First-principles data

4H-silicon carbide (P6₃mc, No. 186), Ti dopant on a Si site neighboring a Si vacancy, 4H polytype, charge -3, spin 1/2, on the hexagonal site of Si and the quasi-cubic site of Si, about C1 symmetry, nucleus: C with 4 Si at 1.88 to 1.91 Å, 2.91 Å from the atom with the most spin by HSE06 -> ¹³C hyperfine tensor eigenvalue with the smallest absolute value 9.85 MHz, principal ¹³C hyperfine coupling constant of intermediate magnitude 10.1 MHz, A(¹³C) principal value (largest in magnitude) 25.8 MHz, part of the ¹³C hyperfine constant a_iso due to core-electron spin polarization -5.52 MHz